{"compound": "delafossite AgAlO2", "space_group": "R-3m", "system": "+1.5% uniaxial strain along [11-20], other dimensions held", "method": "r2SCAN", "remark": "doubtful", "directionally averaged hole effective mass (harmonic mean) [m0]": 1.189}
{"compound": "C14H8O2", "space_group": "P21/c", "method": "MS1", "remark": "doubtful", "directionally averaged hole effective mass (harmonic mean) [m0]": 2.881}
{"compound": "SnZnSSe", "space_group": "P63mc", "system": "-0.5% biaxial strain in the (0001) plane", "method": "rev-vdW-DF2", "directionally averaged hole effective mass (harmonic mean) [m0]": 0.579, "E(ε) − E(0) [meV atom⁻¹]": 0.323, "half-trace of the in-plane stress tensor (compression negative) [GPa]": -0.411}
{"compound": "MgZnO2", "space_group": "P3m1", "system": "+3% uniaxial strain along [11-20]", "method": "rSCAN", "remark": "doubtful", "directionally averaged hole effective mass (harmonic mean) [m0]": 0.858}
{"compound": "CGa4Cl6O", "space_group": "R3m", "system": "at 1 GPa", "method": "r2SCAN+D3(BJ)", "directionally averaged hole effective mass (harmonic mean) [m0]": 1.137}
{"compound": "C4Se6", "space_group": "P21/c", "method": "rVV10", "directionally averaged hole effective mass (harmonic mean) [m0]": 1.354, "Voigt–Reuss–Hill shear modulus [GPa]": 5.29, "E_VRH [GPa]": 14.31, "ν (Hill average)": 0.353}
{"compound": "HfCd3Se2Br6", "space_group": "P21/c", "method": "MS1", "remark": "doubtful", "directionally averaged hole effective mass (harmonic mean) [m0]": 1.354}
{"compound": "titanite-type CaGe2O5", "space_group": "C2/c", "system": "+5.4% shear strain between [100] and [010]", "method": "r2SCAN", "directionally averaged hole effective mass (harmonic mean) [m0]": 2.772, "E(ε) − E(0) [meV atom⁻¹]": 5.777, "stress in shear [GPa]": 3.065}
{"compound": "NaIF", "space_group": "I4/mmm", "method": "r2SCAN", "directionally averaged hole effective mass (harmonic mean) [m0]": 0.790}
{"compound": "Au2HgSiS2Se2", "space_group": "Fmm2", "method": "TASK", "remark": "doubtful", "directionally averaged hole effective mass (harmonic mean) [m0]": 0.168}
{"compound": "CaB2O3F2", "space_group": "P31m", "system": "on the lattice of SrB2O3F2", "method": "TASK", "remark": "doubtful", "directionally averaged hole effective mass (harmonic mean) [m0]": 1.948}
{"compound": "ZnHgMgSe3", "space_group": "P63mc", "system": "at 6 GPa", "method": "PBEsol", "directionally averaged hole effective mass (harmonic mean) [m0]": 0.298}